When undoped PbTe (Fm-3m) is measured, the band gap is 0.3 eV (298 K). Calculations on a Sc_Pb center in rock salt lead telluride (space group Fm-3m) (substituted fraction x = 1/16) with GGA-PBEsol yield a computed widest DOS gap near the Fermi level E_F of 0.801 eV and a computed highest occupied to lowest unoccupied eigenvalue gap of 0.000 eV.
Calculations on cubic Li4HF3 (space group Pm-3m) with TASK yield a computed widest DOS gap near the Fermi level E_F of 10.35 eV and a computed highest occupied to lowest unoccupied eigenvalue gap of 10.35 eV.
Calculations on a (11-20) slab of rhombohedral Y4Ag2InGa (space group R-3m) (5.1 Å thick) with HSE yield a computed band gap E_g of 0.00 eV.
Calculations on a Pb_Fe center in cubic Co2FeSi (space group Fm-3m) (substituted fraction x = 1/8) with GGA-PBEsol (remark: doubtful) yield a spin polarization near the Fermi level of -61.91 %.
With GGA-PBEsol, we obtain for a Ti_In center in L12 Pt3In (space group Pm-3m) (substituted fraction x = 1/8) (remark: doubtful) a substitution energy E_sub of -2.50 eV.
With HSE, we obtain for trigonal HfZr2Co3 (space group P-3m1) a computed band gap E_g of 0.00 eV.
Calculations on a (010) slab of orthorhombic K2AuCoO4 (space group Amm2) (11.1 Å thick) with r2SCAN+rVV10 yield a magnetic moment per atom of 0.25 μB per atom.
Calculations on a (010) slab of monoclinic In2MnZr2S6 (space group C2/m) (5.4 Å thick) with r2SCAN+rVV10 (remark: not the ground state) yield an electron affinity of 4.54 eV.
Calculations on monoclinic Sc2AgGa2 (space group C2/m) with r²SCAN yield an a-axis lattice constant of 10.34 angstrom, a b of 4.247 angstrom and a c of 9.777 angstrom.
With SG4, we obtain for a (100) slab of monoclinic NbW4Mo (space group C2/m) (11.7 Å thick) a computed band gap E_g of 0.00 eV.
With r²SCAN, we obtain for a neutral Au-on-Y antisite in YAu6Al (space group C2/m) (32-atom cell) a DOS within ~0.4 eV of E_F of 0.295 states/eV per atom.
With r²SCAN, we obtain for a (010) slab of monoclinic PdAu2Sn4 (space group C2/m) (10.4 Å thick) a surface energy γ of 0.85 J m-2.
With GGA-PBEsol, we obtain for Ir4CuGa3 (space group I4/mmm) (remark: without LO-TO splitting) a maximum zone-center phonon frequency (no LO-TO splitting) of 253 1/cm.
Calculations on a Bi_Po center in tetragonal Cd2SPo (space group I-42d) (substituted fraction x = 1/8) with r2SCANh (remark: doubtful) yield a computed widest DOS gap near the Fermi level E_F of 0.377 eV and a computed highest occupied to lowest unoccupied eigenvalue gap of 0.377 eV.
Calculations on a (110) slab of monoclinic Pd8Al2Sb (space group C2/m) (11.6 Å thick) with SG4 (remark: doubtful: it includes the strain energy of another functional's geometry) yield a surface energy γ of 1.74 J m-2.
Calculations on orthorhombic In2SnGeGa2Te6 (space group Amm2) with r²SCAN yield a mass density of 6.367 g/cm3, a mean distance to the closest neighbouring atom of 2.942 angstrom, a c of 18.83 angstrom, a mean interatomic distance between germanium and its 5 nearest neighbouring atoms of 2.983 angstrom and a mean interatomic distance between tin and its 5 nearest neighbouring atoms of 3.031 angstrom.
Calculations on Sc2BiS (space group Pmmn) with r2SCAN+SOC yield a DOS within ~0.4 eV of E_F of 0.505 states/eV per atom.
Calculations on a (11-20) slab of rhombohedral LaFe2Si (space group R-3m) (8.1 Å thick) with r²SCAN yield a magnetic moment per atom of 1.09 μB per atom.
With r²SCAN, we obtain for Ca2TeF2 (space group I4/mmm) a computed widest DOS gap near the Fermi level E_F of 2.033 eV and a computed highest occupied to lowest unoccupied eigenvalue gap of 2.033 eV.
Calculations on a (100) slab of orthorhombic TiAl2 (space group Pmmn) (6.2 Å thick) with LDA (remark: doubtful: it includes the strain energy of another functional's geometry) yield a surface energy γ of 1.58 J m-2.
With GGA-PBEsol, we obtain for CoNiTe4 (space group C2/m) a DOS within ~0.2 eV of E_F of 0.478 states/eV per atom.
Calculations on a Zr_Y center (site 1 of 2) in orthorhombic yttrium(III) telluride (Y2Te3) (space group Fddd) (substituted fraction x = 1/16) with HSE yield a computed widest DOS gap near the Fermi level E_F of 1.018 eV and a computed highest occupied to lowest unoccupied eigenvalue gap of 0.000 eV.
With HSE, we obtain for a V_Ca⁰ center (13-fold site) in tetragonal Ca6AuAg (space group I4/mmm) (supercell of 32 atoms) a DOS within ~0.4 eV of E_F of 0.741 states/eV per atom.
Calculations on a Si_Al center in tetragonal NaMg2AlS4 (space group I-42m) (substituted fraction x = 1/8) with MACE-MPA-0+D3(BJ) (machine-learned potential) (remark: doubtful: it relaxed to a cell whose proportions differ from the given one's by over 8%) yield a substitution energy E_sub of 2.06 eV.
Calculations on rhombohedral Cs2ScTlI6 (space group R-3) with r²SCAN yield an a-axis lattice constant of 8.972 angstrom and a c of 20.44 angstrom.
With r²SCAN, we obtain for a H_i⁰ center in trigonal RbAg3Te2 (space group P-3m1) (36-site supercell, all Δμ = 0 relative to the elemental phases) a ΔE_f of 1.32 eV.
With r²SCAN, we obtain for hexagonal Hf4SnC2Bi (space group P-6m2) an a-axis lattice constant of 3.388 angstrom and a c of 14.28 angstrom.
Calculations on I substituting for Te in Cs6OTe2 (space group P-3) (1 in 6) with LDA (remark: doubtful: the moment doesn't fit the electron count, so bands are partly filled on this k-mesh) yield a total magnetic moment per cell of 0.748 μB and a maximum site-projected spin moment of 0.004 μB.
Calculations on a two-dimensional crystal of orthorhombic AgS2 (space group Fmmm) (2 ML) with HSE06+D3(BJ) yield a computed lowest direct bandgap of 1.095 eV.
Calculations on a K_Sr center in tetragonal strontium hafnate (space group I4/mcm) (substituted fraction x = 1/6) with BEEF-vdW yield a total magnetic moment per cell of 0.986 μB and a maximum site-projected spin moment of 0.066 μB.
With HSE, we obtain for a (100) slab of tetragonal Sc2In3 (space group P4/m) (17.7 Å thick) an electron work function of 3.84 eV.
Calculations on a (100) slab of tetragonal KInTe2 (space group I4/mcm) (8.6 Å thick) with GGA-PBEsol yield a surface energy γ of 0.20 J m-2.